First-principles data

The reaction [C4H10O3P]H* + MoO2Cl2 → [C4H10O3P]MoOCl2(OH)* at a full inhibitor layer of butylphosphonic acid (bound by BuPO3H2 → PC4H10O3* + ½ H2; 5.4 per nm²) on pristine W(110) (1.48 nm² supercell) was studied in optB88-vdW//r2SCAN+rVV10 (remark: not checked against measurements), where its transition-state energy relative to the separated reactants equals -0.29 eV and its adsorbed-product state energy with respect to the isolated reactants equals -0.51 eV.
Within r2SCAN-D4//ωB97X-D3(BJ), gaseous SiI(NMe2)3 (name: tris(dimethylamino)iodosilane) (remark: not checked against measurements) is found to have an IP_vert of 7.46 eV and an adiabatic ionisation potential (AIP) of 7.14 eV.
A Fe substitutional on Si in β-trisilicon tetranitride (overall spin moment 5 μB when the defect charge is -1, 4 μB when it is -2) was studied in HSE06 (remark: such barriers missed their lab check, and real ones can be far lower), where its electron capture barrier E_b (classical, CCD, initial charge state q = -1) equals 1.03 eV and its Marcus-theory energy barrier to electron capture, initial charge -1 equals 0.90 eV.
The reaction C2H2(g) → C2H2* (addition to dangling bonds; one C atom bonds to each site) at the two atoms of one dimer (bare Ge and bare Ge) on clean Ge(001)-2×1 (2.56 nm² cell) was studied in r2SCAN+rVV10, where its distance between C and Ge at the transition state, the shorter of two bonds the reaction forms equals 2.11 Å, its distance between C and Ge at the transition state, the longer of two bonds the reaction forms equals 2.90 Å and its lower-bound estimate of the transition structure's imaginary frequency equals 207 cm^-1.
Within LAK on r2SCAN geometries, an O atom (bonded to 1 In and 3 Zn at 1.94 to 2.17 Å) in amorphous multicomponent oxide with In, Ga and Zn cations in a mole ratio of 1:3:2 (no defects, quench #1) (remark: such values missed their lab check; a learned potential made the glass) is found to have a ¹⁷O C_Q of 1.40 MHz.
V_O defect in the interface region of a-HfO2 on a-InGa3Zn2O8 (a-InGa3Zn2O8 side, 0.7 Å from interface 1, local coordination 1 Ga + 1 Hf + 1 Zn, Fermi level at the valence band maximum of a-InGa3Zn2O8, O2 molecule reference) was studied in r2SCAN (remark: one site in one model; a nearby site is lower; a lower state of another sort isn't counted; not converged with the cell's size; a lower structure may be missing; not checked against measurements), where its formation energy, charge state +2 equals -0.85 eV.
the gas-phase dissociation Y(MeCp)3⁺ → Y(MeCp)2⁺ + MeCp was studied in ωB97M-V//ωB97X-D3(BJ) (remark: not checked against measurements), where its 0 K dissociation energy equals 1.71 eV.
Within rev-vdW-DF2, CH3C(O)CH2O_ads on copper (111) is found to have a shortest O–Cu bond length between adsorbate and surface of 2.03 Å, a maximum C-C bond length within the adsorbate of 1.51 Å and a r_max(C–O), adsorbate-internal bonds of 1.39 Å.
Within B2GP-PLYP-D3(BJ)//ωB97X-D3(BJ), gaseous VO2⁻ (triplet, anion of: vanadium dioxide) (remark: the singlet is spin-contaminated, so the true gap is probably about twice this) is found to have an electronic energy of the singlet state with respect to the triplet state of 0.18 eV.
4H-metallic silver (space group P63/mmc, hexagonal) ((10-11)-oriented single crystal, current in the (10-11) plane at 90° to [-12-10], completely diffuse boundary scattering at the surfaces) was studied in r2SCAN + a Boltzmann size-effect model (remark: not checked against measurements), where its square-wire resistivity at 295 K and 5 nm linewidth equals 22.2 micro-ohm cm, its square-wire resistivity at 295 K and 10 nm linewidth equals 11.9 micro-ohm cm and its square-wire resistivity at 295 K and 20 nm linewidth equals 6.72 micro-ohm cm.
the gas-phase reaction TaF5(OMe2) → TaF5 + Me2O was studied in PBE0-D3(BJ) (remark: not checked against measurements), where its bond dissociation enthalpy (BDE) at 298 K equals 94.6 kJ mol⁻¹ and its molar reaction entropy Δ_rS_m at 298 K and 1 bar equals 151 J/(mol K).
Intact adsorbed aniline on amorphous InGaZnO4 with 6.9 OH groups/nm² (adsorbed at an areal density of 0.86/nm²) was studied in r2SCAN on r2SCAN+rVV10 geometries (remark: one small patch, and a learned potential made the glass; the surface is metastable, as it has a lower form), where its ΔE_vac relative to the adsorbate-free surface equals -0.52 eV.
Within r2SCAN, a Si dangling bond backed by two O and one Si near the SiO2/Si(110) interface (1.4 Å into the amorphous SiO2 from interface 1, total charge 0, reaction: Si• + H2 → Si-H + H) (remark: one path at one site in one model; the released atom ends up bonded, not free; the same calculation in HSE06 missed its lab check) is found to have a ΔE_IS vs. DB⁰ + H2(g) of 0.09 eV, an apparent activation energy relative to the separated neutral dangling bond and gas-phase H2 of 0.91 eV, an energy of the final state with respect to the neutral dangling bond plus free H2 of 0.13 eV and a reaction energy referenced to isolated reactants, with the products fully separated of 0.84 eV.
the gas-phase dissociative ionization e⁻ + In(OSiH3) → In⁺ + SiH3O + 2 e⁻ was studied in B2GP-PLYP-D3(BJ)//ωB97X-D3(BJ) (remark: not checked against measurements), where its thermodynamic threshold energy at 0 K equals 10.27 eV.
Within LC-ωPBE-D3(BJ)/SMD//B3LYP-D4 with no outer waters, the formation of [Ta(C4H5NO4)(OH)3] from [TaO(OH)3(H2O)2] and C4H7NO4 in aqueous solution with release of 3 H2O (ligand, in any protonation state: iminodiacetate) (remark: not checked against measurements, and ωB97M-V/SMD's mean absolute error on binding constants is 8.1 log units) is found to have a log K at 25 °C of 15.9.
Within r2SCAN-D4//ωB97X-D3(BJ), the polar dissociation of an isolated P(CF3)3 molecule to P(CF3)2⁻ and CF3⁺ by electron impact (remark: not checked against measurements) is found to have a thermodynamic threshold energy at 0 K of 9.18 eV.